Simulation summary

At the DFT-PBEsol level, Al migration by the interstitial mechanism in HfZrO4 (Pc) (an ordered alloy, path: the lowest for long-range travel along one line, charge +3) (remark: a rival form or path lies close; not checked against measurements) shows a pressure derivative of the migration barrier, dE_m/dP of -2.3 Å³, a strain derivative of the migration barrier for biaxial strain in the (001) plane (tensile positive) of 80 meV/% and a dE_m/dε (uniaxial stress ∥ [100], tensile ε > 0) of 16 meV/%.
According to HSE06 on r²SCAN geometries, an O atom (neighbours Zn at 1.92 Å (which has 3 O), Zn at 1.96 Å (4 O), Zn at 2.03 Å (4 O), Zn at 2.06 Å (5 O); 2.75 Å from the defect) at an O vacancy (charge +2; the missing O was bonded to 1 In and 3 Zn; nearest metals In at 2.3 Å, Zn at 2.4 Å, Zn at 2.5 Å, Zn at 2.7 Å and Zn at 3.3 Å) in amorphous indium-zinc oxide (1:2 In:Zn) (remark: such values missed their lab check; a learned potential made the glass) has an oxygen-17 quadrupolar coupling C_Q of 3.29 MHz and an asymmetry parameter η of the electric field gradient tensor of 0.13.
At the ωB97M-V//ωB97X-D3(BJ) level, the reaction ZnH(CH=CH2)(g) + e⁻ → ZnH⁻(g) + C2H3(g) (remark: not checked against measurements) shows a thermochemical threshold at 0 K of 2.64 eV.
At the DFT (LDA) level, monoclinic (P21/c) ZrO2 with Ba on 3.12% of the cation sites and Ta on 6.25% of the cation sites (stress-free, one quasi-random Zr29Ta2BaO64 cell) shows an ε_r^S (static, mean) of 20.6, a smallest principal static relative permittivity, strain-clamped of 16.5, an intermediate principal static κ at fixed strain of 21.7 and a largest principal static relative permittivity ε^S of 23.5.
According to r²SCAN+rVV10, Ti_5 cluster on an h-BN monolayer (lowest-energy 3D or upright configuration) has a smallest Ti-Ti separation within the cluster of 2.47 Å, a shortest distance to a surface N atom of 2.17 Å, a Q_Bader of the cluster of 1.64 e, a cluster net spin magnetic moment from Hirshfeld analysis of 4.1 μB and a cluster–substrate binding energy excluding the relaxation of the detached cluster (positive = bound) of 2.97 eV.
At the rev-vdW-DF2//r²SCAN+rVV10 level, the reaction MoCl5 → MoCl4* + Cl* at a full inhibitor layer of benzotriazole (bound by benzotriazole → C6H5N3*; 2.0 per nm²) on clean (110) facet of W (in-plane cell area 1.48 nm²) (remark: not checked against measurements; its electronic state is in doubt; the inhibitors move aside, over an unknown barrier) shows a ΔE_rxn (separated reactants → adsorbed products) of -4.65 eV.
According to LAK on r²SCAN geometries, an O atom (bonded to 1 In and 2 Ga; 3.18 Å from the defect) at an O vacancy holding one H (charge -1; as H on metal; the missing O was bonded to 2 In and 1 Ga; nearest metals Ga at 1.5 Å, In at 2.0 Å, In at 2.4 Å, Ga at 3.0 Å and Ga at 3.4 Å) in amorphous indium-gallium oxide (1:2 In:Ga) (remark: such values missed their lab check; a learned potential made the glass; metals trap two of the electrons, and in HSE06 such forms are almost never as stable as charge +1) has an oxygen-17 quadrupolar coupling C_Q of 4.61 MHz.
At the r²SCAN+rVV10 level, a Hf atom (bonded to 4 Cl, and to Co and 2 Si of the surface) of intact adsorbed HfCl4 on uncovered (111) face of CoSi2 with a terminal silicon–cobalt–silicon trilayer (coverage = 0.91/nm2) (remark: at best metastable, as a reacted form is lower) shows a minimum Hf–Cl bond length of 2.32 Å, a largest bonded Hf–Cl distance of 2.53 Å, a d(Hf–Co_surf) of 2.63 Å, a min. Hf-Si bond length (to surface) of 2.99 Å, a d_max(Hf–Si) to the surface of 3.00 Å and a height z (z = 0 at the top heavy atom of the adsorbate-free surface) of 2.2 Å.
At the rev-vdW-DF2 level, the step in which adsorbed WOCl4 and adsorbed SiH3 react to give adsorbed WOCl3 and adsorbed SiH3Cl on Si-terminated tetragonal WSi2(112) (remark: this method puts whole depositions too far uphill; the surface itself rearranges) shows a ΔE_r (each adsorbed species calculated separately) of 0.08 eV.
According to DFT (LDA), wurtzite GaN with Ca on 8.33% of the cation sites and Si on 8.33% of the cation sites ((0001) film at +2% biaxial strain, one quasi-random Ga40Ca4Si4N48 cell) (remark: not checked against measurements) has an a lattice parameter of 3.240 Å and a c lattice parameter of 5.108 Å.
According to PBEsol (partly with r²SCAN force constants) + T-matrix and Boltzmann transport, Hf on Al's site in alpha-Al2O3 (R-3c) (neutral, 1 unpaired electron, 1e20 defects/cm³, averaged over directions) (remark: the same calculation in r2SCAN missed its lab check; leaves out scattering by the defect's spin or reorientation; may not be converged in the phonon mesh; the force constants are rough; sensitive to a small gap between the defect's levels) has a κ_L (300 K, boundary MFP 20 nm) of 10.6 W/m·K, a κ_L (300 K, boundary MFP 100 nm) of 15.8 W/m·K and a κ_L (300 K, boundary MFP 1000 nm) of 21.3 W/m·K.
According to PBEsol (partly with r²SCAN force constants) + T-matrix and Boltzmann transport, the Ni(Mg) defect in B1 MgO (charge q = 0, 2S = 2, n_def = 1×10²⁰ cm⁻³, T = 300 K, BTE-RTA) (remark: the same calculation in r2SCAN missed its lab check; leaves out scattering by the defect's spin or reorientation) has a ν at 50% cumulative κ_L of 6.4 THz and a MFP at the 50% point of the phonon thermal conductivity accumulation function of 26 nm.
At the HISS level, V_O near the a-HfO2/a-InGaZn4O7 interface (interface 2, depth 0.9 Å into a-InGaZn4O7, CN(Hf) = 1, CN(In) = 1, CN(Zn) = 2) (remark: one site in one model; a nearby site is lower; a lower state of another sort isn't counted; not converged with the cell's size; a lower structure may be missing; the same calculation in HSE06 missed its lab check) shows an ε(+2/+1) − E_VBM, a-InGaZn4O7 of 2.06 eV.
At the r²SCAN+rVV10 level, the etch step (*Si)2(*SiH)GeF + HF(g) + H2O(g) → (*Si)(*SiH)GeF2 + *SiH + H2O(g) (HF breaking the Ge-Si back bond, with H2O as the proton's relay) on Si0.5Ge0.5(100)(2×1) with one H per dimer atom (initial bond lengths at one Ge site: Ge–F 1.76 Å, Ge–Si 2.40, 2.41, 2.45 Å, cell area 1.22 nm²) (remark: this method missed its lab check on barriers; one random arrangement of the alloy; other bonds change too) shows an activation energy from the adsorbed state of 1.73 eV, a ΔE_TS (relative to the separated reactants) of 0.68 eV and a reverse activation barrier relative to the adsorbed products of 1.21 eV.
At the r²SCAN+rVV10 level, wurtzite AlN doped with 16.7% Sc on the cation sites (cell relaxed to zero stress, single Al40Sc8N48 SQS, lowest-energy polarization inversion path found with no imposed uniformity, 48 f.u.) shows a V_TS per cation of 22.20 Å³, a c/a ratio in the transition-state geometry of 1.572 and a calculated band gap E_g (at the transition state) of 3.9 eV.
According to ωB97M-V//ωB97X-D3(BJ), the electron-impact fragmentation of SeOBr2 gas into the cation SeOBr⁺ and the atomic anion Br⁻ (remark: not checked against measurements) has a thermochemical threshold at 0 K of 7.71 eV.